First-principles data

Crystal, Space group, System, Theory, Density of states N(E) averaged over approximately E_F ± 0.4 eV [states/eV per atom]
BaAu2In, R-3m, "neutral native In interstitial, 32-atom cell", vdW-DF-cx, 0.544
Ti4Co7Ge6, Im-3m, "Zn-for-Co substitution (4-fold site), 1 in 14", DFT-HSE06, 0.353